When Mg₄ZrTiO₈ in P1̄ is calculated with r2SCAN meta-GGA, the mean atomic volume is 12.2 Å^3/atom.

We ran SevenNet-0 (machine-learned potential) on Zr₃Ni₂Cu in P4/mmm and found that its bulk modulus is 116 GPa.

When TaMnIrRh in I4̄m2 is calculated with HSE06 hybrid DFT (remark: doubtful: it relaxed to a cell whose proportions differ from the given one's by over 8%), the ΔE_f is -0.71 eV per atom.

When Sr₃Ge₂O₇ in I4/mmm (-1.5% strain applied along the [110] axis) is calculated with DFT (PBEsol), the strain energy is 2.351 meV per atom and the stress along the uniaxial loading direction (positive for tension) is -3.945 GPa.

When SeTe in C2/m ((001)-plane biaxial strain: -2%) is calculated with HSE06+D3(BJ), the calculated energy gap is 0.00 eV. In experiments on unstrained Se0.5Te0.5 (alloy, P3121), the optical gap is 0.75 eV (approximate, nominal composition, optical absorption).

When Ir₅GaAl₄ in P4/mmm (applied [110]–[001] shear of +4.5%) is calculated with DFT-LDA, the DOS within ~0.2 eV of E_F is 0.309 states/eV per atom.

We ran DFT (PBEsol) on La₅Ag₄Cd in P4/mmm ((001)-plane biaxial strain: -1%) (remark: doubtful) and found that its strain energy is 0.638 meV per atom.

When Cs₂ZnS₂ in Ibam is calculated with PET-OMAD-S (machine-learned potential), the lowest zone-center optical phonon frequency (negative if imaginary) is 42.37 cm⁻¹.

We ran MS2 on Al₂SSeTe in P1 (P1-type order, 62% pairs of dissimilar atoms) and found that its electron band mass is 0.42 m_e.

We ran PET-OMat-S (machine-learned potential) on Hf₂NiSi₂ in C2/m and found that its lowest zone-center optical phonon frequency (negative if imaginary) is 93.05 cm⁻¹.

We ran r2SCAN meta-GGA on Ti₃Fe₂Pt in P4/mmm and found that its ΔE_f is -0.44 eV per atom.

When ZrTaNbSb in I4/mmm is calculated with DFT (PBEsol), the DOS within ~0.2 eV of E_F is 0.684 states/eV per atom, the VRH shear modulus G is 67.04 GPa, the E_Hill is 176.0 GPa, the C11 is 271.1 GPa, the C12 is 91.31 GPa and the C13 is 99.17 GPa.